{"formula": "ordered YCo₂Si₀.₅Ge₀.₅As", "sg": "Amm2", "xc": "r2SCAN+rVV10", "heat of formation [eV atom⁻¹]": -0.75}
{"formula": "Ga₂Al₅P₇", "sg": "R3m", "xc": "PBEsol", "heat of formation [eV atom⁻¹]": -0.53}
{"formula": "ordered Hf₀.₅Zr₀.₅Br₄", "sg": "P2", "xc": "MACE-MPA-0+D3(BJ) (machine-learned potential)", "heat of formation [eV atom⁻¹]": -1.72}
{"formula": "AuPS₂", "sg": "Pm", "xc": "BEEF-vdW", "heat of formation [eV atom⁻¹]": -0.17}
{"formula": "Fe3Al2Sn", "sg": "P-3m1", "xc": "WC", "heat of formation [eV atom⁻¹]": -0.17}
{"formula": "ordered InSi₀.₂₅Ge₀.₇₅P", "sg": "Cm", "xc": "PBEsol", "heat of formation [eV atom⁻¹]": -0.10}
{"formula": "ordered WVS₀.₅Se₃.₅", "sg": "P3m1", "xc": "rVV10", "heat of formation [eV atom⁻¹]": -0.59}
{"formula": "ordered AgGeSiAs₂.₅P₀.₅", "sg": "P1", "xc": "PBEsol", "heat of formation [eV atom⁻¹]": 0.03}
{"formula": "FePt₂Zn", "sg": "P4/mmm", "xc": "SOGGA", "heat of formation [eV atom⁻¹]": -0.38}
{"formula": "KIrS₂", "sg": "R-3m", "xc": "TPSS", "remark": "doubtful: it includes the strain energy of another functional's geometry", "heat of formation [eV atom⁻¹]": -0.37}
{"formula": "cubic Ti₃Sb", "xc": "OFR2", "heat of formation [eV atom⁻¹]": -0.41}
{"formula": "YLuH₄S₄Cl₂", "sg": "Pm", "xc": "PET-MAD-S 1.6 (machine-learned potential)", "heat of formation [eV atom⁻¹]": -1.33}
{"formula": "ZrV₃", "sg": "Fm-3m", "xc": "PET-MAD-S 1.6 (machine-learned potential)", "heat of formation [eV atom⁻¹]": 0.23}
{"formula": "Ta2WCB2", "sg": "Amm2", "xc": "HSE06", "remark": "doubtful: it includes the strain energy of another functional's geometry", "heat of formation [eV atom⁻¹]": 0.06}
{"formula": "RuCu3", "sg": "Pmmm", "xc": "PBEsol", "heat of formation [eV atom⁻¹]": 0.23}
{"formula": "SrMg2PtGe", "sg": "I4mm", "xc": "HSE06", "heat of formation [eV atom⁻¹]": -0.69}
{"formula": "SrYGa₄", "sg": "I-4m2", "xc": "SevenNet-0 (machine-learned potential)", "heat of formation [eV atom⁻¹]": -0.55}
{"formula": "SnPt₂S₂Te₂Se₂", "sg": "Cm", "xc": "rMS-RPBEl", "remark": "doubtful: it includes the strain energy of another functional's geometry", "heat of formation [eV atom⁻¹]": -0.32}
{"formula": "Pb2Sn2S3Se", "sg": "Cm", "xc": "HSE06", "heat of formation [eV atom⁻¹]": -0.46}
{"formula": "RbLi₂Bi", "sg": "Pmmn", "xc": "PBEsol", "heat of formation [eV atom⁻¹]": -0.50}
{"formula": "BaMgPt₂Al", "sg": "I-4m2", "xc": "SCAN", "heat of formation [eV atom⁻¹]": -1.01}
{"formula": "In₃GaNP₂As", "sg": "Pm", "xc": "PET-OMAD-S (machine-learned potential)", "heat of formation [eV atom⁻¹]": -0.13}
{"formula": "GeTe₃", "sg": "P4/mmm", "xc": "r2SCAN", "heat of formation [eV atom⁻¹]": 0.10}
{"formula": "CsNaSe", "sg": "P-6m2", "xc": "PBEsol", "heat of formation [eV atom⁻¹]": -1.03}